Calculated properties

gas-phase electron-impact dissociative ionization e + AlF2(NH2) → AlF2⁺ + NH2 + 2e by r²SCAN-D4//ωB97X-D3(BJ) (remark: not checked against measurements) => Eth (thermochemical, 0 K) 13.15 eV
gas-phase EI fragmentation pathway CuBr2 + e⁻ → CuBr + Br⁺ + 2e⁻ by r²SCAN-D4//ωB97X-D3(BJ) (remark: not checked against measurements; the double hybrid and the other functionals disagree) => Eth (thermochemical, 0 K) 14.61 eV
gas-phase dissociative ionization e⁻ + SnMe3(NH2) → SnMe3 + NH2⁺ + 2 e⁻ by r²SCAN-D4//ωB97X-D3(BJ) (remark: not checked against measurements) => Eth (thermochemical, 0 K) 14.15 eV
gas-phase dissociative electron attachment e⁻ + GaMe2(StBu) → GaMe2 + StBu⁻ by ωB97M-V//ωB97X-D3(BJ) (remark: not checked against measurements) => Eth (thermochemical, 0 K) 1.56 eV
the gas-phase dissociative electron attachment e⁻ + SnHMe → SnMe + H⁻ by ωB97M-V//ωB97X-D3(BJ) (remark: not checked against measurements) => Eth (thermochemical, 0 K) 1.83 eV
the gas-phase dissociative ionization e⁻ + NbMe → Nb⁺ + CH3 + 2 e⁻ by CCSD(T)//ωB97X-D3(BJ) (remark: not checked against measurements; an atom's spin-orbit lowering may be too small) => Eth (thermochemical, 0 K) 9.30 eV
electron-attachment-induced fragmentation of vapor-phase TeH(CF3) into Te(CF3)⁻ and neutral H by r²SCAN-D4//ωB97X-D3(BJ) (remark: not checked against measurements) => Eth (thermochemical, 0 K) 0.15 eV
gas-phase dissociative ionization e⁻ + CuCl(SMe2) → Cu(SMe2) + Cl⁺ + 2 e⁻ by B2GP-PLYP-D3(BJ)//ωB97X-D3(BJ) (remark: not checked against measurements) => Eth (thermochemical, 0 K) 17.88 eV
gas-phase dissociative ionization e⁻ + Hf(NMe2)2(OEt) → Hf(NMe2)2 + OEt⁺ (rearranged) + 2 e⁻ by PBE0-D3(BJ)//ωB97X-D3(BJ) (remark: not checked against measurements) => Eth (thermochemical, 0 K) 11.29 eV
the gas-phase ion-pair formation e⁻ + ZnEt(OtBu) → Zn(OtBu)⁻ + C2H5⁺ + e⁻ by B2GP-PLYP-D3(BJ)//ωB97X-D3(BJ) (remark: not checked against measurements) => Eth (thermochemical, 0 K) 9.36 eV
the gas-phase dissociative electron attachment e⁻ + SiMe(vinyl) → SiMe⁻ + C2H3 by PBE0-D3(BJ)//ωB97X-D3(BJ) (remark: not checked against measurements) => Eth (thermochemical, 0 K) 2.63 eV
ionizing electron–Si2H5(NiPr2) collision producing NiPr2 + Si2H5⁺ + 2e in the gas phase, parent molecule: (diisopropylamino)disilane by ωB97M-V//ωB97X-D3(BJ) (remark: not checked against measurements) => Eth (thermochemical, 0 K) 11.18 eV
the gas-phase dissociative ionization e⁻ + FeF2(CO)4 → FeF(CO)4 + F⁺ + 2 e⁻ by ωB97M-V//ωB97X-D3(BJ) (remark: not checked against measurements; the double hybrid and the other functionals disagree; a ground state's spin is unsure) => Eth (thermochemical, 0 K) 20.94 eV
the gas-phase dissociative electron attachment e⁻ + GeMe(OH)2 → Ge(OH)2 + CH3⁻ by PBE0-D3(BJ)//ωB97X-D3(BJ) (remark: not checked against measurements) => Eth (thermochemical, 0 K) 1.14 eV
gas-phase EI fragmentation pathway ZrCl3(OAc) + e⁻ → ZrCl2(OAc) + Cl⁺ + 2e⁻ by B2GP-PLYP-D3(BJ)//ωB97X-D3(BJ) (remark: not checked against measurements) => Eth (thermochemical, 0 K) 17.66 eV
gas-phase DEA channel Fe(C2H4)(CO)3 + e⁻ → Fe(CO)3⁻ + C2H4 by PBE0-D3(BJ)//ωB97X-D3(BJ) (remark: not checked against measurements; a ground state's spin is unsure) => Eth (thermochemical, 0 K) -0.40 eV